First-principles data

We ran DFT-HSE06 on a C atom (bonded to 4 Si at 1.88 to 1.89 Å; 0.3 Å into the 4H-SiC from the interface) in a stack of SiO2/4H-SiC(1-100) stack (remark: one small model of the interface) and found that its q_C (IAO, ground state) is -1.13 e.